First-principles data

* reaction Ru(Me-amd)2(CO)2* → Ru(CH3NC(CH2)NCH3)(Me-amd)(CO)2* + H* on Ru(10-11), Me-amd: N,N'-dimethylacetamidinate: rev-vdW-DF2 length of the breaking C-H bond in the transition state 1.40 Å, modulus of the imaginary harmonic frequency of the transition structure on a rigid slab 710 cm^-1, q_Bader(ads) at the TS -1.15 e, ZPE difference between transition state and initial state -0.14 eV